r²SCAN gives Au5La6Ru (space group #71) an electrons per atom (filled shells, Au 5d) of 9.6 and a band centre from the Fermi level (filled shells, Au 5d) of -4.87 eV.
r²SCAN predicts that AsCuGa2Se2 (space group #36) has a quadrupole coupling size (Ga) of 34.7 MHz, a highest NQR line (Ga) of 17.4 MHz, a field gradient Vzz (As) of -19.4 ×10²¹ V/m², a field gradient's asymmetry (As) of 0.38, a quadrupole coupling size (As) of 146 MHz and a highest NQR line (As) of 74.6 MHz.